[rev-vdW-DF2] C5H5 adsorbate layer on the molybdenum (110) surface, cell cross-section 1.75 nm^2: electron work function at a surface coverage of 0.6 nm⁻² = 4.41 eV, q_Bader per adsorbate (average, 0.6 nm⁻²) = -0.92 e, electron work function at a surface coverage of 1.1 nm⁻² = 4.06 eV, q_Bader per adsorbate (average, 1.1 nm⁻²) = -0.96 e, electron work function at a surface coverage of 1.7 nm⁻² = 3.71 eV, q_Bader per adsorbate (average, 1.7 nm⁻²) = -1.00 e
[RPBE//r2SCAN+rVV10] Ru(0001) slab, initially bare, with Cl surface coverage of 5.3 atoms per square nanometre, 0.76 nm^2 surface supercell (remark: r2SCAN+rVV10 missed its lab check on level shifts): Φ = 4.71 eV, ΔΦ relative to the unmodified surface = -0.08 eV